Computed values

| compound | space group | case | method | remark | result |
|---|---|---|---|---|---|
| trigonal WAlN$_2$ | P3m1 | - | PBE | without LO-TO splitting | highest zone-center phonon frequency 747 cm-1 |
| tetragonal SiC | I4/mmm | Si$_{C}$ (q = 0) center, biaxially strained by +2% in the (001) plane, supercell of 32 atoms, silicon-rich | PBEsol | doubtful | formation energy 5.17 eV |
| trigonal Mo$_2$S$_3$Te | P3m1 | Sb$_{Te}$ center, sublattice concentration 1/4 | PBE0 | - | computed widest gap near the Fermi level 0.474 eV; computed gap between filled and empty levels 0.000 eV |
| Hf2Ti2CN | Cmmm | (010) surface, 7.6 Å film | rev-vdW-DF2 | - | density of states within about 0.2 eV of the Fermi level 1.006 states/eV per atom |
| defect chalcopyrite ZnGa$_2$Te$_4$ | I$\bar{4}$ | Te$_{Zn}$ (q = 0) center, supercell size: 35 atoms, reference: pure elements | PBE | - | formation energy 2.28 eV |
| rhombohedral InAlAs$_2$ | R3m | Zn$_{In}$ center, -1.2% (0001) biaxial strain ({111} of the parent cubic lattice), 1 out of 7 replaced | PET-OMAD-S (machine-learned potential) | - | substitution energy 0.28 eV |
| monoclinic Ti$_5$CN$_4$ | C2/m | V$_{Ti}$ (q = 0) center (next to 6 N), supercell size: 30 atoms, reference: pure elements | WC | doubtful: it includes the strain energy of another functional's geometry | formation energy 4.02 eV |
| rhombohedral Si$_2$GeSn (11$\bar{2}$0) | R3m | d$_{slab}$ = 6.1 Å, hydrogen termination | revPBE | - | computed band gap 1.47 eV |
| Pb | - | (0001) film, about 15 Å thick | r2SCAN | - | density of states within about 0.2 eV of the Fermi level 0.674 states/eV per atom |
| pyrite-type CdSe$_2$ | - | - | HSE06@PBE | - | computed widest gap near the Fermi level 1.370 eV; computed gap between filled and empty levels 1.370 eV |
| GaAs | - | slab cut parallel to the (110) plane, ~8 Å thick, outermost As replaced by Sb | PBEsol | - | mean distance to the nearest neighbour 2.469 Å; height between the outermost atoms 7.014 Å; distance from a replaced site to the nearest atom of the rest of the film 2.577 Å |
| C54 TiSi2 | Fddd | (001) surface, 6.4 Å film | LDA | doubtful: it includes the strain energy of another functional's geometry | surface energy 2.28 J/m2 |
| RhPb2 | I4/mcm | (101) surface, 4.4 Å film | PBEsol | - | surface energy 0.78 J/m2 |
| Al5P4As | R3m | - | LDA | - | computed widest gap near the Fermi level 1.162 eV; computed gap between filled and empty levels 1.162 eV |
| cubic Ca$_4$SiIBr$_3$ | P$\bar{4}$3m | - | HSE06 | doubtful: it includes the strain energy of another functional's geometry | energy of mixing from Ca4SiBr4 and Ca4SiI4 in the P-43m structure 34.38 meV/atom |
| orthorhombic Sc$_3$InN$_4$ | Pmmm | Li$_{i}$ (q = 0) center, supercell size: 32 atoms | AM05 | - | computed widest gap near the Fermi level 0.759 eV; computed gap between filled and empty levels 0.000 eV |
| trigonal InAlSb$_2$ | P3m1 | In$_{i}$ (q = 0) center, supercell size: 36 atoms, reference: pure elements | PET-OMat-S (machine-learned potential) | - | formation energy 1.14 eV |
| orthorhombic GaTeCl | Pnnm | - | PBE0@PBE | - | computed smallest direct gap 3.633 eV |
| rhombohedral Sb | - | C$_{i}$ (q = 0) center, supercell size: 32 atoms, reference: pure elements | PBE | - | formation energy 3.50 eV |
| Co$_2$Pd | - | slab cut parallel to the (110) plane, ~7 Å thick ({100} of the parent cubic lattice) | PBEsol | - | lattice constant a 3.682 Å; lattice constant b 10.53 Å; mean distance to the nearest neighbour 2.400 Å; height between the outermost atoms 5.778 Å |
| monoclinic Si$_5$C$_3$Ge$_2$ | Cm | Ga$_{Si}$ center (site 5 of 5), with 6.67% gallium | optB88-vdW | - | density of states within about 0.4 eV of the Fermi level 0.129 states/eV per atom |
| rhombohedral Ca$_2$MgP$_2$O$_8$ | R$\bar{3}$m | - | MACE-MPA-0 (machine-learned potential) | - | volume 11.4 Å³/atom |
| triclinic Te$_{11}$Se | P1 | V$_{Te}$ (q = 0) center (site 4 of 6), supercell size: 36 atoms, chemical potential limit: Te-rich | r2SCAN | doubtful: it includes the strain energy of another functional's geometry | formation energy 0.81 eV |
| orthorhombic ZrTi$_2$O (100) | Cmmm | 7.0 Å thick film | PBE | - | surface energy 1.79 J/m2 |